## Ru(0001), with a quarter layer of O in hcp hollows (2×2), surface Ru atom (bonded to 9 Ru, and to Cl of the adsorbate; 1.2 Å below the adsorbate-free surface's top heavy atom) beside intact adsorbed AlMe2Cl, coverage 0.99 per nm²
r²SCAN+rVV10 results
min. Ru-Ru bond distance: 2.58 Å
longest Ru–Ru bond length: 2.73 Å
interatomic distance of the Ru-Cl bond (substrate to adsorbate): 2.45 Å